Computed values

orthorhombic Gd2Mo3O12
functional: DFT (r2SCAN)
surface oxygen vacancy formation energy: 4.34 eV